DFT results

Crystal	Space group	System	Functional	Result
L12 Pt3In	Pm-3m	(221) slab	r²SCAN	surface energy 1.57 J/m²
BeGeAsP	I212121	-	HSE06 with spin-orbit coupling where it matters, averaged at 300 K, over all directions	mean hole mass in HSE06 0.37 mₑ
Si2Se	P2/c	-	evGW0	theoretical band gap 1.18 eV
Mg3Ag2	R-3m	-	r²SCAN	magnetic moment 0.00 μB per atom